DFT results

## Ba1 Hf1 O6 Sc2 [No. 26], neutral scandium-on-barium antisite (ScBa), vs. pure elements, 40 atoms/cell
GGA-PBEsol results
formation enthalpy: 0.37 eV

## N4 Ti2 Zr1 [No. 63], tantalum on the titanium site (TaTi), on 1 of 12 sublattice sites
SCAN+rVV10 results
mean density of states in a window of roughly ±0.4 eV centred on EF: 0.067 states/eV per atom

## Co3 In2 O8(110) surface [No. 12], 9.9 Å thick film
PET-OMat-S (machine-learned potential) results
surface energy: 1.01 J/m2

## Al5 Mg1 Pt1 [No. 123], neutral magnesium-on-platinum antisite (MgPt), calculated in a cell of 28 atoms
GGA-PBEsol results
mean density of states in a window of roughly ±0.4 eV centred on EF: 0.354 states/eV per atom

## Ag2 Au3 Sr1 [No. 191], neutral gold vacancy (VAu), vs. pure elements, 36 atoms/cell
MACE-MPA-0 (machine-learned potential) results
formation enthalpy: 0.96 eV

## BiSbSeTe2 [R3m], sheet, 2 layers
rev-vdW-DF2 results
ionization potential (IP): 5.14 eV

## Cs5 K1 S6 [No. 38]
PBEsol+D3 results
remark: doubtful: it includes the strain energy of another functional's geometry
enthalpy of mixing ΔH_mix from the P-62m end members KS and CsS: 2.775 meV atom⁻¹

## Ni3 Pt1(11-20) surface [No. 166], 3.9 Å thick film
PBEsol+SOC results
surface energy: 2.38 J/m2

## HfTiZrS3Se3 [R3]
r2SCAN+D3(BJ) results
harmonic mean of the directional hole effective masses: 0.274 m0
enthalpy of mixing ΔH_mix from the R3 end members Hf2ZrS3Se3 and Ti2ZrS3Se3: 6.411 meV atom⁻¹

## Ge1 Mn12 Si3 [No. 221]
GGA-PBEsol results
remark: doubtful
mean density of states in a window of roughly ±0.4 eV centred on EF: 0.916 states/eV per atom
spin polarisation of the electronic states near the Fermi level: 69.11 %
isotropic shear modulus μ (Hill approximation): 101.9 GPa
Young's modulus (Voigt–Reuss–Hill average): 265.1 GPa
ω_max(Γ) of the simulation cell: 376.8 cm^-1
maximum local spin moment: 2.351 μB

## WMo2Ge6 [Fmmm], (001) surface, 14.0 Å film
r2SCAN+rVV10 results
workfunction: 4.30 eV

## Ni1 O4 Ta1(100) surface [No. 109], 9.8 Å thick film
HISS results
maximum local spin moment: 1.736 μB

## TlBO3 [R-3c]
GGA-PBEsol results
me*: 0.33 m0

## Al1 Na1 O6 Pb2 [No. 146], neutral lead vacancy (VPb) (site 1 of 2), vs. pure elements, 40 atoms/cell
HSE results
remark: doubtful: it includes the strain energy of another functional's geometry
formation enthalpy: 8.42 eV

## Bi1 Br1 Se1, arsenic on the selenium site (AsSe) in a sheet, on 1 of 12 sublattice sites
GGA-PBEsol results
total spin magnetic moment of the cell: 1 μB
maximum local spin moment: 0.242 μB

## Al3 Cu2 Ni1 Zr3(10-10) surface [No. 189], 16.9 Å thick film
HSE results
computed bandgap: 0.00 eV